Calculated properties

- single tantalum adatom on a bare TiN(100) surface: RPBE (remark: the same calculation in r2SCAN+rVV10 missed its lab check on metal adatoms; the program warned about an electronic state) adsorption energy relative to the free atom (negative = bound) -3.415 eV
- single W adatom on the Mo(110) surface: RPBE (remark: the same calculation in r2SCAN+rVV10 missed its lab check on metal adatoms) adsorption energy relative to the free atom (negative = bound) -6.059 eV
- a single Cu adatom on Ru(0001) with a quarter monolayer of C: DFT-PBEsol (remark: the same calculation in r2SCAN+rVV10 missed its lab check on metal adatoms; the added element's arrangement is assumed) adsorption energy relative to the free atom (negative = bound) -3.535 eV
- a single Mo adatom on two layers of pseudomorphic Co on Cu(100): RPBE (remark: the same calculation in r2SCAN+rVV10 missed its lab check on metal adatoms; functionals disagree on its spin; the added element's arrangement is assumed) adsorption energy relative to the free atom (negative = bound) -3.523 eV
- Pt adatom on Pt(111), ε_biax = −1.5%: r²SCAN+rVV10 (remark: this method missed its lab check on metal adatoms; the program warned about an electronic state) adsorption energy relative to the free atom (negative = bound) -4.718 eV
- single Co adatom on monolayer WS2: HSE06+D3(BJ)//r²SCAN+rVV10 (remark: the same calculation in r2SCAN+rVV10 missed its lab check on metal adatoms) adsorption energy relative to the free atom (negative = bound) -1.222 eV
- a single Mn adatom on bare GaN(10-10): DFT-PBEsol (remark: the same calculation in r2SCAN+rVV10 missed its lab check on metal adatoms) adsorption energy relative to the free atom (negative = bound) -2.517 eV
- lone ruthenium adatom on a pseudomorphic Nb monolayer film on Ta(110): DFT-PBEsol (remark: the same calculation in r2SCAN+rVV10 missed its lab check on metal adatoms; the added element's arrangement is assumed) adsorption energy relative to the free atom (negative = bound) -7.161 eV